* SiO₂(101) (α-cristobalite, 4.9 single silanols/nm²), band of the O-H stretch of weakly hydrogen-bonded OH bonded to Si (the 3rd highest in wavenumber of 3 such; one mode per cell) at the reacting site after the step O-H* + HfCp2Cl2 → O-Hf(C5H5)2Cl* + HCl, 1.6 nm² cell: r2SCAN+rVV10 (remark: not checked against measurements; the product may have lower forms) I_IR per cell (E ⊥ surface) 100 km/mol